crystal & space group & method & remark & computed band gap [eV] \\
\hline
Mg$_3$In$_2$S$_6$ & C2/m, monoclinic & HSE06 hybrid DFT & - & 2.2 \\
Sm2CuGe2O8 & Cm & HSE06 hybrid DFT & 4f levels left out & 4.0 \\
HgZn$_2$Se$_3$ & Cc, monoclinic & G0W0 with spin-orbit coupling & - & 1.4 \\
Zn$_2$V$_2$O$_7$ & P$\bar{1}$, triclinic & HSE06 hybrid DFT & - & 3.7 \\